First-principles data

We ran PET-OMat-S (machine-learned potential) on TiTaAl4 (P2/m) and found that its K0 is 120 GPa.